Li2TaO3 in Immm, no. 71 by DFT-r2SCAN → shear modulus 107 GPa, Young's modulus 262 GPa
Ba16RhZr3Ti12O48 in R3m by DFT-r2SCAN → shear modulus 85 GPa, Young's modulus 211 GPa
BaSrV4N8 in P-31m, no. 162 by DFT-r2SCAN → shear modulus 47 GPa, Young's modulus 122 GPa
Co5Ga in C2/m, no. 12 by DFT-r2SCAN → shear modulus 77 GPa, Young's modulus 203 GPa
GeNb3Te6 in Pnma, no. 62 by r2SCAN+rVV10 → shear modulus 25 GPa, Young's modulus 61 GPa
In4As3Se in Pm-3m by r2SCAN+rVV10 → shear modulus 41 GPa, Young's modulus 104 GPa
AuSc7Hf16N16 in Fmmm, no. 69 by DFT-r2SCAN → shear modulus 93 GPa, Young's modulus 236 GPa
alpha-Bi2O3 in P21/c, no. 14 by DFT-r2SCAN → shear modulus 30 GPa, Young's modulus 77 GPa; vs measured: Bi2O3 (β (tetragonal)): Young's modulus 90 GPa (490 nm film on fused quartz, (021) oriented, nanoindentation)
Fe4CoSi in P3m1, no. 156 by DFT-r2SCAN → shear modulus 79 GPa, Young's modulus 207 GPa
LaIrSi in P213, no. 198 by DFT-r2SCAN → shear modulus 24 GPa, Young's modulus 67 GPa
Cu3Nb2O8 in P-1, no. 2 by DFT-r2SCAN → shear modulus 54 GPa, Young's modulus 140 GPa
D022 TiAl3 in I4/mmm, no. 139 by DFT-r2SCAN → shear modulus 97 GPa, Young's modulus 228 GPa; vs measured: shear modulus 93 GPa (tI8, polycrystal, average of single-crystal constants), Young's modulus 220 GPa (nanoindentation)